{"compound": "ferromagnetic Ni(100) slab with one I-for-Ni substitution 1.7 Å below the surface", "method": "rev-vdW-DF2", "remark": "this method missed its lab check on pure metals; a host atom moved far off its site; metastable, as the impurity lies over 1 eV lower away from the site", "substitution energy (I taken from gaseous HI minus ½ H2, Ni returned to ferromagnetic solid Ni) [eV]": 2.13, "segregation energy (from the like site 5.2 Å deep, negative if this site is favored) [eV]": 0.08}
{"compound": "one Mo atom filling a single Si vacancy 3.4 Å beneath the Si/Ti-terminated (210) facet of TiSi", "system": "axes labelled so that b < c < a", "method": "RPBE on rescaled rev-vdW-DF2 geometries", "remark": "the same calculation in rev-vdW-DF2 missed its lab check on pure metals", "substitution energy (Mo taken from solid Mo, Si returned to solid Si) [eV]": 2.66, "segregation energy (from the like site 5.0 Å deep, negative if this site is favored) [eV]": -0.06}
{"compound": "Zr_W in a-W39Si23N38", "system": "mean value over the sites sampled", "method": "RPBE on r2SCAN geometries", "remark": "not checked against measurements; a learned potential made the glass", "substitution energy (against bulk Zr and bulk W) [eV]": -1.83}
{"compound": "single Ir_Si defect 0.5 Å beneath the Si-terminated t-WSi2(112) surface", "method": "BEEF-vdW on rescaled rev-vdW-DF2 geometries", "remark": "the same calculation in rev-vdW-DF2 missed its lab check on pure metals", "substitution energy (Ir taken from solid Ir, Si returned to solid Si) [eV]": 0.00, "segregation energy (from the like site 4.4 Å deep, negative if this site is favored) [eV]": -2.30}
{"compound": "Ni in place of one Si atom 2.8 Å below the Si/Ti-terminated C54-TiSi2(131) surface", "system": "axes a < b < c", "method": "RPBE on rescaled rev-vdW-DF2 geometries", "remark": "the same calculation in rev-vdW-DF2 missed its lab check on pure metals", "substitution energy (Ni taken from ferromagnetic solid Ni, Si returned to solid Si) [eV]": 0.64, "segregation energy (from the like site 4.6 Å deep, negative if this site is favored) [eV]": -0.42}
{"compound": "Cu in place of one Ru atom 2.3 Å below the Ru(10-11) surface", "method": "RPBE on rescaled rev-vdW-DF2 geometries", "remark": "the same calculation in rev-vdW-DF2 missed its lab check on pure metals", "substitution energy (Cu taken from solid Cu, Ru returned to solid Ru) [eV]": 1.07, "segregation energy (from the like site 4.4 Å deep, negative if this site is favored) [eV]": 0.24}
{"compound": "Li_W in a-Ru46W28N26", "system": "mean value over the sites sampled", "method": "r2SCAN", "remark": "not checked against measurements; a learned potential made the glass; only 2 sites gave a value", "substitution energy (against bulk Li and bulk W) [eV]": 0.22}
{"compound": "Ir in place of one Al atom 2.7 Å below the Al-terminated γ-TiAl(110) surface", "system": "indices of the four-atom cell", "method": "RPBE on rescaled rev-vdW-DF2 geometries", "remark": "the same calculation in rev-vdW-DF2 missed its lab check on pure metals", "substitution energy (Ir taken from solid Ir, Al returned to solid Al) [eV]": -1.02, "segregation energy (from the like site 5.5 Å deep, negative if this site is favored) [eV]": -0.04}
{"compound": "Ir(100) with one Ir atom 3.8 Å below the surface replaced by Nb", "method": "r2SCAN+rVV10 on rescaled rev-vdW-DF2 geometries", "remark": "the same calculation in rev-vdW-DF2 missed its lab check on pure metals; the real surface reconstructs, unlike this one", "substitution energy (Nb taken from solid Nb, Ir returned to solid Ir) [eV]": -1.89}
{"compound": "Si-terminated hexagonal MoSi2(10-11) surface with one Si atom of its top plane replaced by Ir", "method": "r2SCAN+rVV10 on rescaled rev-vdW-DF2 geometries", "remark": "the same calculation in rev-vdW-DF2 missed its lab check on pure metals; metastable, as a structure with a displaced host atom lies lower", "substitution energy (Ir taken from solid Ir, Si returned to solid Si) [eV]": 1.49, "segregation energy (from the like site 4.5 Å deep, negative if this site is favored) [eV]": -0.44}
{"compound": "Rh(110) with one Rh atom 4.0 Å below the surface replaced by Zr", "method": "RPBE on rescaled rev-vdW-DF2 geometries", "remark": "the same calculation in rev-vdW-DF2 missed its lab check on pure metals", "substitution energy (Zr taken from solid Zr, Rh returned to solid Rh) [eV]": -2.32, "segregation energy (from the like site 5.2 Å deep, negative if this site is favored) [eV]": -0.15}
{"compound": "Br in place of one N atom 0.8 Å below the N-terminated ε-TaN(10-11) surface", "system": "Br relaxes off the site", "method": "BEEF-vdW on rescaled rev-vdW-DF2 geometries", "remark": "the same calculation in rev-vdW-DF2 missed its lab check on pure metals; metastable, as the impurity lies lower away from the site", "substitution energy (Br taken from gaseous HBr minus ½ H2, N returned to gaseous NH3 minus 3/2 H2) [eV]": -0.34, "segregation energy (from the like site 4.8 Å deep, negative if this site is favored) [eV]": -7.98}
{"compound": "K on Ta's site in amorphous TaB2", "system": "mean over sites", "method": "PBEsol on r2SCAN geometries", "remark": "not checked against measurements; a learned potential made the glass", "substitution energy (against bulk K and bulk Ta) [eV]": 5.48}
{"compound": "Rh in place of one Al atom 1.1 Å below the Al-terminated Al3Ta(110) surface", "method": "rev-vdW-DF2", "remark": "this method missed its lab check on pure metals", "substitution energy (Rh taken from solid Rh, Al returned to solid Al) [eV]": -0.16, "segregation energy (from the like site 4.0 Å deep, negative if this site is favored) [eV]": -0.87}
{"compound": "Sc in place of one Si atom 0.4 Å below the Si-terminated NbSi2(10-12) surface", "method": "BEEF-vdW on rescaled rev-vdW-DF2 geometries", "remark": "the same calculation in rev-vdW-DF2 missed its lab check on pure metals", "substitution energy (Sc taken from solid Sc, Si returned to solid Si) [eV]": 0.12, "segregation energy (from the like site 4.1 Å deep, negative if this site is favored) [eV]": -1.17}
{"compound": "one Zr atom filling a single Co vacancy 3.8 Å beneath the Co/Si-terminated (110) facet of CoSi2", "system": "Zr shifts off the site during geometry optimization", "method": "rev-vdW-DF2", "remark": "this method missed its lab check on pure metals", "substitution energy (Zr taken from solid Zr, Co returned to ferromagnetic solid Co) [eV]": 2.15}
{"compound": "In_Ta in a-Ta50N32O18", "system": "mean value over the sites sampled", "method": "RPBE on r2SCAN geometries", "remark": "not checked against measurements; a learned potential made the glass", "substitution energy (against bulk In and bulk Ta) [eV]": 2.41}
{"compound": "H-doped Pd(111) (one substitutional H in the topmost layer)", "system": "H off-centre in the vacancy, vacancy formation energy included", "method": "rev-vdW-DF2", "remark": "this method missed its lab check on pure metals", "substitution energy (H taken from gaseous ½ H2, Pd returned to solid Pd) [eV]": 0.51, "segregation energy (from the like site 4.5 Å deep, negative if this site is favored) [eV]": -0.49}
{"compound": "Ti5Si3(0001) slab with one S atom substituted at the Ti site 1.1 Å below its Si/Ti-terminated surface", "system": "S shifts off the site during geometry optimization", "method": "rev-vdW-DF2", "remark": "this method missed its lab check on pure metals; metastable, as the impurity lies over 1 eV lower away from the site", "substitution energy (S taken from gaseous H2S minus H2, Ti returned to solid Ti) [eV]": 2.24, "segregation energy (from the like site 3.8 Å deep, negative if this site is favored) [eV]": 0.02}
{"compound": "one Nb atom filling a single Al vacancy 2.2 Å beneath the Al/Rh-terminated (110) facet of RhAl", "method": "BEEF-vdW on rescaled rev-vdW-DF2 geometries", "remark": "the same calculation in rev-vdW-DF2 missed its lab check on pure metals", "substitution energy (Nb taken from solid Nb, Al returned to solid Al) [eV]": 1.40, "segregation energy (from the like site 4.3 Å deep, negative if this site is favored) [eV]": -0.46}
{"compound": "Pd on W's site in amorphous W50Si20N30", "system": "mean over sites", "method": "PBEsol on r2SCAN geometries", "remark": "not checked against measurements; a learned potential made the glass", "substitution energy (against bulk Pd and bulk W) [eV]": 0.63}
{"compound": "B on Cu's site in amorphous Cu50Ta50", "system": "mean over sites", "method": "r2SCAN", "remark": "not checked against measurements; a learned potential made the glass; only 2 sites gave a value", "substitution energy (against bulk B and bulk Cu) [eV]": 0.04}
{"compound": "Zn_Ru in a-Ru70Ta30", "system": "mean value over the sites sampled", "method": "PBEsol on r2SCAN geometries", "remark": "not checked against measurements; a learned potential made the glass", "substitution energy (against bulk Zn and bulk Ru) [eV]": 0.09}
{"compound": "one H atom filling a single Al vacancy in the top atomic layer of the Al-terminated (110) facet of Al3Ti", "system": "H off-centre in the vacancy, vacancy formation energy included", "method": "r2SCAN+rVV10 on rescaled rev-vdW-DF2 geometries", "remark": "the same calculation in rev-vdW-DF2 missed its lab check on pure metals", "substitution energy (H taken from gaseous ½ H2, Al returned to solid Al) [eV]": 0.93, "segregation energy (from the like site 5.4 Å deep, negative if this site is favored) [eV]": -1.39}